Computed values

- MgMnW2O8 (P2), 1 + 1 superlattice: HSE06 (remark: not the ground state) magnetic moment 0.42 μB per atom
- Nb4ScZrHf2 (Cmm2), periodic 2/2 multilayer: HSE06 heat of formation 0.14 eV/atom
- Pt10InPb (Pmmm): SOGGA DOS within ~0.4 eV of E_F 0.869 states/eV per atom
- In2RhY (Cmcm): SCAN+rVV10 DOS within ~0.4 eV of E_F 0.510 states/eV per atom
- beta-Cr2N (P-31m): PBEsol heat of formation -0.54 eV/atom; vs expt.: formation enthalpy = -30.5 kcal/mol (298 K)
- VPt2Ga (P63/mmc): r²SCAN DOS within ~0.4 eV of E_F 0.928 states/eV per atom, electron spin polarization in an energy window around E_F 50.04 %, largest local magnetic moment (spin contribution) 1.478 μ_B
- wurtzite GaAs (P63mc): r²SCAN elastic tensor component C44 38.19 GPa, Poisson's ratio ν_H in the Hill approximation 0.233, empirical Vickers hardness estimate 7.069 GPa, polycrystalline longitudinal sound velocity 5.049 km/s, transverse sound velocity v_t of the polycrystalline aggregate 2.978 km/s, Θ_D (elastic) 346.7 K; vs expt.: GaAs (F-43m): Poisson's ratio = 0.24, longitudinal speed of sound = 5150 m/s, transverse speed of sound = 3.35 km/s (single crystal, 300 K, piezoelectrically active shear mode), Debye temperature = 360 K (300 K); GaAs (cubic, F-43m): Knoop hardness = 750 kgf/mm², or 7.35 GPa (298 K)
- K6OSeS (P3m1), periodic 1/1 multilayer: mBJ median photon energy of the optical transitions 7.864 eV
- MgCaSrBa (P4mm), periodic 1/1 multilayer: r²SCAN DOS within ~0.4 eV of E_F 1.083 states/eV per atom, frequency of the highest optical mode at Γ in the computed cell 164.5 cm⁻¹
- CoFe3 (Pmmn): r²SCAN (remark: doubtful: it relaxed to a cell whose proportions differ from the given one's by over 8%) volume 11.8 Å³ per atom
- Ti2Hf2Te3Se3 (Pm), periodic 1/1 multilayer: PBEsol mean nearest-neighbour (NN) distance of tellurium for a coordination number of 3 2.782 Å, mean nearest-neighbour (NN) distance of selenium for a coordination number of 3 2.617 Å
- AlFe2Ti (P4/mmm): r2SCAN-L (remark: doubtful: it includes the strain energy of another functional's geometry) heat of formation -0.36 eV/atom